Computed values

Ca3Ga4Al2 [C2/m], (010) surface, 8.8 Å film / r²SCAN+SOC (remark: doubtful: it includes the strain energy of another functional's geometry) / surface energy per unit area 1.06 J/m2
monoclinic Hf3Co2Si4 [C2/m, no. 12], (110) surface, 14.2 Å thick layer / DFT-PBEsol / surface energy per unit area 2.23 J/m2
BaMn2Ge2 [I4/mmm], (100) surface, 4.0 Å film / DFT-PBEsol / surface energy per unit area 1.25 J/m2
Hf4PdCu [P4/mmm], (110) surface, 11.2 Å film / DFT-PBEsol / surface energy per unit area 2.04 J/m2
tetragonal LiKS [P4/nmm, no. 129], (100) surface, 8.5 Å thick layer / PET-OMAD-S (machine-learned potential) / surface energy per unit area 0.46 J/m2
V4Co5 [I4/mmm], (110) surface, 10.7 Å film / MEAM (force field) / surface energy per unit area 2.39 J/m2
Ca2RhN2 [I4/mmm], (001) surface, 18.4 Å film / DFT (LDA) (remark: doubtful: it includes the strain energy of another functional's geometry) / surface energy per unit area 1.03 J/m2
tetragonal AgAu4Nb [P4/mmm, no. 123], (110) surface, 4.1 Å thick layer / DFT-r2SCAN / surface energy per unit area 1.28 J/m2
tetragonal AlZn3Ca [I4mm, no. 107], (100) surface, 4.2 Å thick layer / DFT-HSE06 (remark: doubtful: it includes the strain energy of another functional's geometry) / surface energy per unit area 0.91 J/m2
Cr5Ir [P4/mmm], (110) surface, 4.0 Å film / DFT-r2SCAN (remark: doubtful: it includes the strain energy of another functional's geometry) / surface energy per unit area 2.51 J/m2
orthorhombic AgRbO2 [Cmcm, no. 63], (100) surface, 7.0 Å thick layer / DFT-r2SCAN / surface energy per unit area 0.23 J/m2
tetragonal AlCu2Sc3 [P4/mmm, no. 123], (101) surface, 9.2 Å thick layer / PET-OMat-S (machine-learned potential) / surface energy per unit area 1.44 J/m2